## CsPbSiO3F (P-6m2)
r2SCAN-L results
reciprocal of the direction-averaged inverse hole effective mass: 0.878 mₑ

## CaMgO4 (R-3), P-1 order with 50% unlike pairs
GGA-PBEsol results
reciprocal of the direction-averaged inverse hole effective mass: 1.879 mₑ
total-energy difference E − E(ordered P21/c): 25.94 meV/atom

## nickel(II) selenite (NiSeO3) (Pnma), -4.5% (001) biaxial strain
r²SCAN results
remark: not the ground state; doubtful
reciprocal of the direction-averaged inverse hole effective mass: 1.665 mₑ

## Ba2LaSbO6 (Fm-3m)
PBEsol+SOC results
remark: doubtful
reciprocal of the direction-averaged inverse hole effective mass: 1.659 mₑ

## C2A (Ca2Al2O5) (Ima2), at 2 GPa
r²SCAN results
remark: doubtful
reciprocal of the direction-averaged inverse hole effective mass: 1.293 mₑ

## Cd3Zn4S5Se2 (R3m)
r²SCAN results
reciprocal of the direction-averaged inverse hole effective mass: 0.500 mₑ

## zinc-blende beryllium telluride, [110] axis strained uniaxially by -1.2%
LDA results
reciprocal of the direction-averaged inverse hole effective mass: 0.278 mₑ
elastic strain energy: 1.176 meV/atom
uniaxial stress (tension positive): -1.367 GPa

## ordered Sc0.5Ga0.5N (P3m1), at 6 GPa
GLLB-SC results
reciprocal of the direction-averaged inverse hole effective mass: 2.228 mₑ

## C13H9BrN2O2S (P21/c)
HSE06+D3 results
remark: doubtful
reciprocal of the direction-averaged inverse hole effective mass: 4.610 mₑ

## PbH3Br (Cmc21), at 2.5 GPa
r2SCAN+D3(BJ) results
remark: doubtful
reciprocal of the direction-averaged inverse hole effective mass: 0.849 mₑ

## silicon(IV) oxide (SiO2) (Cc)
HSE results
remark: doubtful
reciprocal of the direction-averaged inverse hole effective mass: 2.358 mₑ

## C5H10N2Se2 (C2/c)
GGA-PBEsol results
reciprocal of the direction-averaged inverse hole effective mass: 2.411 mₑ